DFT results

formula & space group & theory & Debye temperature from elastic wave velocities [K] \\
\hline
Mg$_{2}$Sn$_{2}$P$_{3}$As & C2 & HSE & 315.1 \\